Relaxed structures from a DFT study of N at the coincidence interface of Cu(111) with Ta-terminated rock-salt TaN(111)

They can include metastable forms and reference structures, such as a clean host or a free molecule. Learned potentials proposed many of the starting structures, and made any amorphous part.

A periodic cell (Cu91N28Ta36), relaxed in r2SCAN with the first 31 atoms held:
155
Lattice="8.849 2.1896 0 -6.3207 6.5687 0 -0.1344 -0.0832 24.7872" pbc="T T T"
N 7.215 2.768 20.003
N 2.068 4.055 20.027
N 5.17 4.877 20.002
N -0.067 6.263 20.035
N 3.069 7.155 19.972
N 1.239 1.227 20.11
N 4.241 1.917 20.127
N -2.952 5.534 20.111
N -0.879 3.367 20.163
Ta 1.726 5.855 21.244
Ta 2.958 0.715 21.276
Ta 5.993 1.456 21.348
Ta 3.802 3.659 21.331
Ta 0.859 2.966 21.392
Ta -4.254 4.325 21.374
Ta -1.238 5.134 21.383
Ta -6.3 6.526 21.372
Ta -2.135 2.138 21.494
Cu 2.815 2.217 23.488
Cu 1.881 4.418 23.471
Cu -4.516 6.466 23.514
Cu 0.386 6.465 23.469
Cu 2.893 6.743 23.49
Cu -1.986 6.762 23.5
Cu 0.352 1.827 23.629
Cu 7.64 2.165 23.6
Cu 5.226 2.514 23.591
Cu -0.539 4.129 23.614
Cu -2.955 4.54 23.603
Cu 4.375 4.782 23.573
Cu -2.065 2.259 23.967
Cu 3.114 3.816 0.81
Cu -0.722 5.94 0.804
Cu 1.805 5.989 0.79
Cu 3.029 8.219 0.801
Cu 1.83 1.584 0.891
Cu 4.294 1.616 0.866
Cu 0.626 3.731 0.916
Cu -3.223 6.025 0.876
Cu 4.353 6.094 0.86
Cu 0.431 8.148 0.871
Cu -0.718 1.562 1.036
Cu -1.947 3.835 1.025
Cu 5.547 3.826 0.998
Cu -4.557 5.309 2.916
Cu 0.517 5.282 2.9
Cu 3.034 5.284 2.878
Cu -0.775 7.451 2.932
Cu 1.765 7.476 2.872
Cu 0.534 0.894 2.986
Cu 3.04 0.904 2.979
Cu -0.729 3.089 3.004
Cu 1.804 3.082 2.972
Cu 4.278 3.074 2.971
Cu 6.807 3.069 2.985
Cu -2.017 5.309 2.969
Cu 5.546 5.299 2.975
Cu 2.99 6.764 4.941
Cu -2.059 2.371 5
Cu 0.493 2.373 5.045
Cu 5.518 2.355 5.019
Cu 8.057 2.368 4.993
Cu -3.325 4.584 4.984
Cu -0.772 4.578 4.998
Cu 1.748 4.574 4.992
Cu 4.246 4.563 4.987
Cu -4.582 6.762 5.038
Cu -2.051 6.764 5.037
Cu 0.486 6.759 4.969
Cu 3.004 2.371 5.08
Cu -0.822 1.643 7.041
Cu 5.472 3.835 7.02
Cu -2.081 3.86 6.996
Cu -0.783 6.061 7.043
Cu 4.196 6.059 6.984
Cu 0.469 3.862 7.062
Cu 2.957 3.859 7.117
Cu -3.354 6.052 7.071
Cu 1.715 6.056 7.056
Cu 0.444 8.215 7.066
Cu 2.945 8.233 7.05
Cu 1.706 1.657 7.163
Cu 4.241 1.652 7.157
Cu 5.405 5.358 8.942
Cu -0.835 3.103 9.01
Cu -2.022 5.362 9.014
Cu 6.691 3.109 9.054
Cu 0.466 5.336 9.13
Cu -4.703 5.351 9.058
Cu 0.376 0.898 9.182
Cu 2.966 0.928 9.247
Cu 1.644 3.11 9.246
Cu 4.154 3.172 9.192
Cu 2.91 5.361 9.162
Cu -0.816 7.536 9.229
Cu 1.658 7.511 9.201
Cu -2.266 2.438 10.867
Cu -3.362 4.742 10.853
Cu -0.745 4.485 11.031
Cu 4.116 4.811 11.223
Cu 0.249 2.2 11.275
Cu 7.686 2.389 11.288
Cu 5.271 2.608 11.31
Cu -4.589 6.773 11.308
Cu -1.998 6.86 11.322
Cu 2.828 2.414 11.396
Cu 1.661 4.539 11.361
Cu 0.419 6.679 11.371
Cu 2.908 6.93 11.368
N -2.253 4.014 12.302
Ta -1.876 2.319 13.388
Ta -3.973 4.516 13.373
Ta 0.229 0.151 13.48
Ta 6.015 1.512 13.536
Ta -1.101 5.229 13.538
Ta 3.114 0.852 13.572
Ta 1.067 3.045 13.566
Ta 3.948 3.705 13.554
Ta 1.865 5.927 13.646
N 5.74 3.33 14.688
N 3.683 5.54 14.713
N 1.477 7.759 14.681
N -0.302 1.816 14.811
N -4.455 6.127 14.811
N -2.383 3.962 14.861
N 0.462 4.639 14.945
N 2.639 2.466 14.961
N -1.577 6.874 14.952
Ta 2.327 4.314 16.014
Ta 0.247 6.495 16.019
Ta 3.046 7.137 16.147
Ta 1.255 1.158 16.195
Ta 4.474 2.168 16.157
Ta 7.284 2.741 16.156
Ta 5.169 4.876 16.159
Ta -0.824 3.369 16.272
Ta -2.926 5.564 16.26
N 3.118 0.875 17.21
N 1.061 3.03 17.271
N -1.072 5.273 17.284
N 3.752 3.749 17.506
N 1.739 5.85 17.515
N -0.299 7.96 17.487
N -0.01 -0.036 17.634
N -2.109 2.138 17.626
N -4.235 4.324 17.58
Ta -0.282 1.839 18.714
Ta 2.542 2.337 18.722
Ta 5.424 3.084 18.71
Ta -2.375 3.992 18.699
Ta 0.363 4.524 18.712
Ta -4.463 6.212 18.673
Ta -1.751 6.787 18.717
Ta 3.377 5.332 18.902
Ta 1.256 7.524 18.893

A periodic cell (Cu91N28Ta36), relaxed in r2SCAN with the first 31 atoms held:
155
Lattice="8.849 2.1896 0 -6.3207 6.5687 0 -0.1344 -0.0832 24.7872" pbc="T T T"
N 7.215 2.768 20.003
N 2.068 4.055 20.027
N 5.17 4.877 20.002
N -0.067 6.263 20.035
N 3.069 7.155 19.972
N 1.239 1.227 20.11
N 4.241 1.917 20.127
N -2.952 5.534 20.111
N -0.879 3.367 20.163
Ta 1.726 5.855 21.244
Ta 2.958 0.715 21.276
Ta 5.993 1.456 21.348
Ta 3.802 3.659 21.331
Ta 0.859 2.966 21.392
Ta -4.254 4.325 21.374
Ta -1.238 5.134 21.383
Ta -6.3 6.526 21.372
Ta -2.135 2.138 21.494
Cu 2.815 2.217 23.488
Cu 1.881 4.418 23.471
Cu -4.516 6.466 23.514
Cu 0.386 6.465 23.469
Cu 2.893 6.743 23.49
Cu -1.986 6.762 23.5
Cu 0.352 1.827 23.629
Cu 7.64 2.165 23.6
Cu 5.226 2.514 23.591
Cu -0.539 4.129 23.614
Cu -2.955 4.54 23.603
Cu 4.375 4.782 23.573
Cu -2.065 2.259 23.967
Cu 3.228 3.808 0.789
Cu -0.62 5.945 0.821
Cu -5.723 6.016 0.808
Cu 1.91 5.979 0.79
Cu 1.933 1.569 0.873
Cu 4.411 1.609 0.882
Cu 0.736 3.725 0.882
Cu -3.119 6.024 0.875
Cu 4.469 6.091 0.86
Cu 0.552 8.136 0.908
Cu -0.622 1.561 1.024
Cu -1.833 3.842 1.018
Cu 5.66 3.812 1.023
Cu 1.988 3.071 2.924
Cu -4.372 5.292 2.928
Cu 0.693 5.266 2.891
Cu 3.225 5.271 2.869
Cu 1.951 7.448 2.896
Cu 0.714 0.877 2.962
Cu 3.223 0.89 2.977
Cu -0.549 3.086 2.982
Cu 4.464 3.066 2.981
Cu 6.994 3.058 3.002
Cu -1.841 5.302 2.988
Cu 5.737 5.297 2.987
Cu -0.596 7.438 2.968
Cu 2.007 4.556 4.948
Cu 5.773 2.348 5.037
Cu 8.319 2.34 4.989
Cu -1.8 2.369 5.005
Cu 0.748 2.359 4.988
Cu 3.265 2.359 5.038
Cu -3.074 4.57 5.032
Cu -0.528 4.568 5.003
Cu 4.513 4.559 4.994
Cu -4.319 6.735 5.031
Cu 0.73 6.726 4.99
Cu 3.257 6.73 4.967
Cu -1.802 6.745 5.084
Cu -0.49 1.633 6.997
Cu 5.801 3.844 7.033
Cu -1.762 3.856 7.043
Cu 0.804 3.856 6.996
Cu -5.552 5.987 7.042
Cu 0.76 8.183 7.046
Cu 2.047 1.643 7.069
Cu 3.307 3.851 7.058
Cu -0.485 6.026 7.123
Cu 2.04 6.008 7.051
Cu 4.542 6.027 7.074
Cu 4.556 1.646 7.159
Cu -3.034 6.021 7.161
Cu 0.8 0.851 9.022
Cu -0.38 3.149 8.963
Cu 7.077 3.119 8.986
Cu 2.118 3.14 9.082
Cu -3.003 3.154 9.069
Cu 2.049 7.445 9.104
Cu 3.307 0.907 9.247
Cu 4.573 3.164 9.176
Cu -4.26 5.256 9.223
Cu -1.671 5.318 9.208
Cu 0.852 5.318 9.171
Cu 3.332 5.312 9.21
Cu -0.473 7.529 9.232
Cu 0.964 2.286 10.938
Cu -1.611 2.49 10.854
Cu 8.26 2.369 10.969
Cu -0.22 4.572 11.24
Cu 3.339 2.347 11.309
Cu 5.795 2.608 11.26
Cu -2.724 4.603 11.313
Cu 4.722 4.801 11.32
Cu -4.26 6.596 11.305
Cu 2.202 4.51 11.372
Cu -1.69 6.828 11.396
Cu 3.199 6.788 11.361
Cu 0.742 6.856 11.359
N -0.337 1.802 12.308
Ta 0.154 0.15 13.435
Ta -1.998 2.32 13.382
Ta 0.932 3.011 13.498
Ta 3.878 3.69 13.528
Ta -4.102 4.536 13.508
Ta 3.072 0.85 13.561
Ta 5.968 1.498 13.571
Ta -1.18 5.239 13.556
Ta 1.752 5.915 13.64
N 5.641 3.338 14.706
N 3.58 5.463 14.684
N -2.408 3.932 14.797
N -4.565 6.207 14.832
N 1.465 7.775 14.757
N -0.349 1.784 14.87
N 2.583 2.497 14.939
N 0.421 4.607 14.923
N -1.663 6.87 14.949
Ta 2.263 4.326 16.006
Ta 0.166 6.486 16.008
Ta 4.451 2.136 16.17
Ta 7.162 2.756 16.172
Ta 5.147 4.959 16.163
Ta -3 5.527 16.189
Ta 3.068 7.075 16.155
Ta 1.249 1.211 16.267
Ta -0.868 3.373 16.272
N 3.108 0.835 17.21
N 1.029 3.066 17.301
N -1.141 5.272 17.269
N 3.741 3.752 17.461
N 1.7 5.863 17.503
N -0.314 7.935 17.514
N -2.147 2.159 17.636
N -4.226 4.341 17.645
N -6.366 6.506 17.554
Ta -0.298 1.812 18.698
Ta 2.543 2.344 18.715
Ta 5.405 3.083 18.704
Ta -2.368 3.994 18.722
Ta 0.336 4.54 18.71
Ta -4.494 6.224 18.674
Ta -1.768 6.792 18.723
Ta 3.369 5.323 18.878
Ta 1.261 7.518 18.906

A periodic cell (Cu91N28Ta36), relaxed in r2SCAN with the first 31 atoms held:
155
Lattice="8.849 2.1896 0 -6.3207 6.5687 0 -0.1344 -0.0832 24.7872" pbc="T T T"
N 7.215 2.768 20.003
N 2.068 4.055 20.027
N 5.17 4.877 20.002
N -0.067 6.263 20.035
N 3.069 7.155 19.972
N 1.239 1.227 20.11
N 4.241 1.917 20.127
N -2.952 5.534 20.111
N -0.879 3.367 20.163
Ta 1.726 5.855 21.244
Ta 2.958 0.715 21.276
Ta 5.993 1.456 21.348
Ta 3.802 3.659 21.331
Ta 0.859 2.966 21.392
Ta -4.254 4.325 21.374
Ta -1.238 5.134 21.383
Ta -6.3 6.526 21.372
Ta -2.135 2.138 21.494
Cu 2.815 2.217 23.488
Cu 1.881 4.418 23.471
Cu -4.516 6.466 23.514
Cu 0.386 6.465 23.469
Cu 2.893 6.743 23.49
Cu -1.986 6.762 23.5
Cu 0.352 1.827 23.629
Cu 7.64 2.165 23.6
Cu 5.226 2.514 23.591
Cu -0.539 4.129 23.614
Cu -2.955 4.54 23.603
Cu 4.375 4.782 23.573
Cu -2.065 2.259 23.967
Cu 3.144 3.743 0.795
Cu -0.708 5.864 0.798
Cu 1.825 5.907 0.788
Cu 3.056 8.131 0.82
Cu 1.858 1.496 0.879
Cu 4.321 1.54 0.863
Cu 0.65 3.639 0.888
Cu -3.207 5.942 0.89
Cu 4.374 6.01 0.886
Cu 0.463 8.061 0.869
Cu -0.695 1.471 1.018
Cu 5.586 3.747 1.002
Cu -1.925 3.763 1.039
Cu 1.841 2.943 2.939
Cu 0.544 5.135 2.878
Cu 3.069 5.148 2.885
Cu -0.738 7.309 2.919
Cu 1.808 7.327 2.881
Cu 0.579 0.75 2.981
Cu 3.079 0.762 2.977
Cu -0.687 2.945 2.992
Cu 4.32 2.943 2.951
Cu 6.86 2.927 2.977
Cu -4.516 5.167 2.956
Cu -1.984 5.169 2.991
Cu 5.592 5.165 2.995
Cu 0.529 6.548 4.946
Cu -1.99 2.18 5.002
Cu 0.556 2.181 5.028
Cu 3.057 2.181 5.031
Cu 5.576 2.169 4.981
Cu 8.131 2.166 4.99
Cu -3.268 4.39 5.038
Cu -0.725 4.373 5.003
Cu 1.785 4.38 4.965
Cu 4.303 4.382 4.984
Cu -2.001 6.559 5.042
Cu 3.048 6.566 4.981
Cu -4.517 6.562 5.074
Cu -0.722 1.4 7.028
Cu -2.001 3.614 7.043
Cu 3.006 3.63 7.035
Cu 5.557 3.609 6.991
Cu 1.762 5.793 7.048
Cu 0.519 7.947 6.986
Cu 4.304 1.406 7.071
Cu 0.527 3.614 7.072
Cu -0.738 5.772 7.055
Cu 4.285 5.813 7.053
Cu 3.047 7.969 7.108
Cu 1.79 1.422 7.151
Cu -3.272 5.796 7.162
Cu 6.817 2.776 8.946
Cu 4.212 2.906 9.009
Cu 5.57 5.06 9.01
Cu -0.724 2.818 9.06
Cu 2.991 5.07 9.123
Cu -0.754 7.157 9.064
Cu 1.751 7.174 9.144
Cu 0.499 0.589 9.184
Cu 1.727 2.856 9.219
Cu -4.523 5.011 9.24
Cu -1.968 5.024 9.181
Cu 0.512 5.015 9.204
Cu -3.28 7.246 9.251
Cu 5.39 2.049 10.859
Cu 6.843 4.166 10.873
Cu 4.313 4.461 11.041
Cu 7.912 1.94 11.18
Cu 0.396 1.863 11.293
Cu 2.881 2.171 11.317
Cu -0.631 4.068 11.291
Cu -3.051 4.264 11.261
Cu -2.052 6.528 11.337
Cu 1.827 4.353 11.357
Cu -4.523 6.399 11.374
Cu 0.381 6.4 11.36
Cu 3.046 6.515 11.362
N 5.478 3.36 12.304
Ta 5.887 1.62 13.388
Ta -2.086 2.34 13.4
Ta 0.114 0.168 13.491
Ta 0.956 3.058 13.534
Ta 3.842 3.728 13.523
Ta -4.197 4.548 13.534
Ta -1.224 5.269 13.534
Ta 3.014 0.859 13.57
Ta 1.741 5.96 13.65
N 1.269 7.787 14.646
N -0.44 1.867 14.741
N -2.458 3.972 14.767
N 2.586 2.522 14.941
N 5.556 3.28 14.851
N 0.323 4.651 14.864
N 3.572 5.454 14.868
N -4.56 6.184 14.866
N -1.619 6.937 14.92
Ta 2.127 4.34 15.975
Ta 0.221 6.475 16.039
Ta 2.912 7.173 16.128
Ta 1.125 1.233 16.15
Ta 7.272 2.761 16.169
Ta -0.908 3.411 16.231
Ta 5.255 4.982 16.212
Ta -2.921 5.561 16.183
Ta 4.369 2.101 16.274
N 2.97 0.827 17.194
N 0.989 3.043 17.293
N -1.126 5.298 17.292
N 3.731 3.834 17.376
N -4.285 4.419 17.527
N 1.72 5.856 17.535
N -0.29 7.979 17.497
N 0.027 -0.029 17.625
N -2.099 2.111 17.669
Ta -0.286 1.829 18.717
Ta 2.584 2.4 18.693
Ta 5.35 3.104 18.694
Ta -2.405 3.984 18.693
Ta 0.329 4.549 18.708
Ta -4.44 6.237 18.713
Ta -1.774 6.832 18.703
Ta 3.378 5.326 18.862
Ta 1.261 7.532 18.909

A periodic cell (Cu91N28Ta36), relaxed in r2SCAN with the first 31 atoms held:
155
Lattice="8.849 2.1896 0 -6.3207 6.5687 0 -0.1344 -0.0832 24.7872" pbc="T T T"
N 7.215 2.768 20.003
N 2.068 4.055 20.027
N 5.17 4.877 20.002
N -0.067 6.263 20.035
N 3.069 7.155 19.972
N 1.239 1.227 20.11
N 4.241 1.917 20.127
N -2.952 5.534 20.111
N -0.879 3.367 20.163
Ta 1.726 5.855 21.244
Ta 2.958 0.715 21.276
Ta 5.993 1.456 21.348
Ta 3.802 3.659 21.331
Ta 0.859 2.966 21.392
Ta -4.254 4.325 21.374
Ta -1.238 5.134 21.383
Ta -6.3 6.526 21.372
Ta -2.135 2.138 21.494
Cu 2.815 2.217 23.488
Cu 1.881 4.418 23.471
Cu -4.516 6.466 23.514
Cu 0.386 6.465 23.469
Cu 2.893 6.743 23.49
Cu -1.986 6.762 23.5
Cu 0.352 1.827 23.629
Cu 7.64 2.165 23.6
Cu 5.226 2.514 23.591
Cu -0.539 4.129 23.614
Cu -2.955 4.54 23.603
Cu 4.375 4.782 23.573
Cu -2.065 2.259 23.967
Cu 3.174 3.794 0.801
Cu -0.672 5.924 0.811
Cu -5.768 6.002 0.81
Cu 1.86 5.963 0.791
Cu 1.884 1.555 0.881
Cu 4.354 1.595 0.877
Cu 0.683 3.704 0.895
Cu -3.171 6.004 0.881
Cu 4.413 6.071 0.87
Cu 0.495 8.121 0.889
Cu -0.667 1.539 1.029
Cu -1.889 3.819 1.028
Cu 5.609 3.798 1.015
Cu 1.896 3.04 2.947
Cu 0.606 5.236 2.889
Cu 3.132 5.243 2.882
Cu -4.461 5.266 2.936
Cu -0.684 7.412 2.949
Cu 1.864 7.425 2.886
Cu 0.629 0.849 2.979
Cu 3.131 0.862 2.983
Cu -0.637 3.05 2.998
Cu 4.372 3.037 2.982
Cu 6.908 3.026 2.997
Cu -1.928 5.271 2.983
Cu 5.645 5.262 2.991
Cu -1.926 2.318 5.012
Cu 0.623 2.313 5.023
Cu 5.65 2.308 5.031
Cu 8.2 2.299 5
Cu -3.194 4.53 5.019
Cu -0.647 4.525 5
Cu 1.878 4.513 4.966
Cu 4.382 4.513 5.004
Cu 0.611 6.692 4.965
Cu 3.132 6.7 4.968
Cu 3.132 2.314 5.066
Cu -4.446 6.7 5.058
Cu -1.927 6.71 5.06
Cu -0.648 1.558 7.03
Cu -1.911 3.801 7.025
Cu 0.634 3.79 7.029
Cu 5.638 3.787 7.044
Cu 1.882 5.97 7.035
Cu 4.385 5.987 7.043
Cu 0.611 8.125 7.04
Cu 1.869 1.585 7.149
Cu 3.12 3.787 7.092
Cu -5.705 5.947 7.095
Cu -3.179 5.98 7.136
Cu -0.636 5.987 7.069
Cu 4.401 1.598 7.156
Cu -0.616 3.008 8.979
Cu 6.881 2.999 9.004
Cu 5.662 5.295 9.02
Cu 0.658 5.243 9.101
Cu -1.823 5.278 9.132
Cu 3.157 5.284 9.132
Cu 0.585 0.765 9.178
Cu 3.143 0.872 9.25
Cu 1.828 3.031 9.212
Cu 4.34 3.119 9.189
Cu -4.396 5.225 9.209
Cu 1.861 7.401 9.152
Cu -0.649 7.467 9.218
Cu -1.925 2.279 10.848
Cu -0.45 4.21 11.063
Cu 2.123 4.541 11.202
Cu -2.816 4.576 11.22
Cu 0.483 1.955 11.284
Cu 7.814 2.209 11.252
Cu 5.419 2.575 11.308
Cu 4.531 4.867 11.294
Cu -4.333 6.589 11.335
Cu 0.53 6.612 11.258
Cu 3.103 6.861 11.292
Cu 2.984 2.336 11.359
Cu -1.849 6.837 11.363
N 0.685 4.909 12.51
Ta -1.894 2.397 13.328
Ta 0.28 0.231 13.446
Ta -4.01 4.614 13.454
Ta -1.052 5.268 13.545
Ta 3.149 0.916 13.559
Ta 6.067 1.554 13.578
Ta 1.037 3.163 13.552
Ta 3.947 3.762 13.556
Ta 1.957 6.094 13.572
N 5.731 3.371 14.631
N 3.695 5.555 14.736
N 1.537 7.848 14.729
N -0.282 1.85 14.782
N -2.376 4.006 14.788
N -4.464 6.227 14.835
N 2.631 2.512 14.946
N -1.601 6.894 14.944
N 0.328 4.546 15.088
Ta 2.271 4.375 15.959
Ta 0.251 6.483 15.961
Ta 4.483 2.19 16.148
Ta 7.247 2.821 16.149
Ta 5.233 4.917 16.147
Ta 3.039 7.122 16.142
Ta 1.272 1.214 16.222
Ta -2.936 5.585 16.23
Ta -0.878 3.357 16.261
N 3.138 0.895 17.205
N 1.04 3.063 17.283
N -1.094 5.281 17.278
N 3.748 3.782 17.443
N 1.73 5.873 17.508
N -0.282 7.964 17.462
N -0.028 -0.038 17.584
N -4.23 4.331 17.579
N -2.136 2.133 17.701
Ta -0.278 1.829 18.715
Ta 2.546 2.364 18.713
Ta 5.401 3.084 18.714
Ta -2.379 4.003 18.714
Ta 0.35 4.537 18.713
Ta -4.469 6.221 18.657
Ta -1.743 6.796 18.714
Ta 3.384 5.321 18.88
Ta 1.245 7.535 18.894

A periodic cell (Cu90N28Ta36), relaxed in r2SCAN with the first 31 atoms held:
154
Lattice="8.849 2.1896 0 -6.3207 6.5687 0 -0.1344 -0.0832 24.7872" pbc="T T T"
N 7.215 2.768 20.003
N 2.068 4.055 20.027
N 5.17 4.877 20.002
N -0.067 6.263 20.035
N 3.069 7.155 19.972
N 1.239 1.227 20.11
N 4.241 1.917 20.127
N -2.952 5.534 20.111
N -0.879 3.367 20.163
Ta 1.726 5.855 21.244
Ta 2.958 0.715 21.276
Ta 5.993 1.456 21.348
Ta 3.802 3.659 21.331
Ta 0.859 2.966 21.392
Ta -4.254 4.325 21.374
Ta -1.238 5.134 21.383
Ta -6.3 6.526 21.372
Ta -2.135 2.138 21.494
Cu 2.815 2.217 23.488
Cu 1.881 4.418 23.471
Cu -4.516 6.466 23.514
Cu 0.386 6.465 23.469
Cu 2.893 6.743 23.49
Cu -1.986 6.762 23.5
Cu 0.352 1.827 23.629
Cu 7.64 2.165 23.6
Cu 5.226 2.514 23.591
Cu -0.539 4.129 23.614
Cu -2.955 4.54 23.603
Cu 4.375 4.782 23.573
Cu -2.065 2.259 23.967
Cu 3.093 3.806 0.82
Cu -0.745 5.928 0.811
Cu 1.784 5.978 0.799
Cu 3.011 8.205 0.818
Cu 1.809 1.572 0.903
Cu 4.274 1.605 0.872
Cu 0.601 3.72 0.929
Cu -3.247 6.01 0.892
Cu 4.33 6.078 0.876
Cu 0.414 8.138 0.879
Cu -0.736 1.55 1.05
Cu -1.972 3.822 1.041
Cu 5.532 3.816 1.006
Cu -4.593 5.285 2.947
Cu 0.476 5.263 2.918
Cu 2.998 5.265 2.897
Cu -0.814 7.433 2.946
Cu 1.727 7.454 2.897
Cu 0.499 0.869 3.015
Cu 3.003 0.881 3.001
Cu -0.765 3.071 3.027
Cu 1.766 3.061 2.984
Cu 4.245 3.058 2.982
Cu 6.779 3.051 3.006
Cu -2.055 5.289 2.997
Cu 5.513 5.279 3
Cu -2.1 2.346 5.035
Cu 5.473 2.332 5.036
Cu 8.014 2.332 5.034
Cu 1.695 4.546 5.005
Cu 4.2 4.541 5.013
Cu -3.373 4.557 5.029
Cu -0.828 4.553 5.036
Cu 0.42 6.73 4.999
Cu 2.939 6.735 4.978
Cu 0.444 2.344 5.066
Cu 2.955 2.346 5.09
Cu -4.629 6.728 5.087
Cu -2.109 6.736 5.078
Cu 5.422 3.805 7.046
Cu 4.133 6.033 7.031
Cu -0.869 1.597 7.078
Cu -2.142 3.829 7.054
Cu 0.404 3.827 7.084
Cu 2.894 3.833 7.126
Cu -0.881 6.021 7.11
Cu 1.632 6.022 7.071
Cu 0.38 8.182 7.104
Cu 2.904 8.182 7.126
Cu 1.648 1.629 7.182
Cu 4.178 1.634 7.169
Cu -3.421 6.01 7.158
Cu -0.901 3.05 9.044
Cu 5.327 5.327 8.977
Cu 6.626 3.091 9.11
Cu 0.372 5.305 9.145
Cu 0.349 0.836 9.226
Cu 4.087 3.157 9.202
Cu -4.696 5.266 9.246
Cu -2.172 5.285 9.172
Cu 2.826 5.342 9.165
Cu -0.895 7.498 9.248
Cu 1.594 7.484 9.227
Cu 2.909 0.912 9.259
Cu 1.574 3.087 9.258
Cu -2.385 2.499 10.908
Cu -0.792 4.446 11.04
Cu 4.046 4.845 11.206
Cu 0.216 2.16 11.294
Cu 7.611 2.394 11.317
Cu 5.199 2.591 11.316
Cu -4.547 6.676 11.32
Cu -2.056 6.789 11.325
Cu 2.768 2.385 11.394
Cu 1.613 4.529 11.361
Cu 0.348 6.659 11.38
Cu 2.821 6.943 11.373
N -2.252 4.016 12.258
Ta -3.943 4.544 13.225
Ta -1.848 2.343 13.382
Ta 0.239 0.157 13.465
Ta 6.036 1.526 13.547
Ta 3.952 3.717 13.538
Ta -1.087 5.224 13.523
Ta 3.128 0.864 13.568
Ta 1.066 3.054 13.57
Ta 1.877 5.934 13.636
N 3.728 5.579 14.627
N 5.745 3.359 14.667
N 1.506 7.761 14.694
N -0.286 1.812 14.812
N -2.375 3.978 14.833
N -4.437 6.117 14.761
N 0.481 4.649 14.949
N -1.578 6.869 14.939
N 2.649 2.479 14.955
Ta 2.359 4.333 16.007
Ta 0.239 6.504 16.002
Ta 4.488 2.173 16.139
Ta 5.16 4.919 16.131
Ta 3.091 7.122 16.124
Ta 1.281 1.165 16.187
Ta 7.272 2.757 16.151
Ta -2.938 5.557 16.227
Ta -0.811 3.37 16.263
N 3.138 0.875 17.2
N 1.077 3.042 17.257
N -1.076 5.271 17.267
N 3.772 3.744 17.5
N 1.743 5.862 17.502
N -0.295 7.96 17.482
N -2.117 2.149 17.615
N -4.222 4.331 17.604
N -6.331 6.53 17.607
Ta -0.279 1.84 18.704
Ta 2.54 2.337 18.715
Ta 5.435 3.08 18.713
Ta -2.364 3.996 18.702
Ta 0.364 4.526 18.704
Ta -4.465 6.222 18.67
Ta -1.747 6.781 18.71
Ta 3.38 5.33 18.897
Ta 1.258 7.524 18.889
